| formula | space group | functional | specific surface energy [J/m^2] |
|---|---|---|---|
| silver disilicate(100) | P2/c, No. 13 | r²SCAN | 0.49 |
| NaCl-type strontium monotelluride(100) | - | r2SCAN+rVV10 | 0.43 |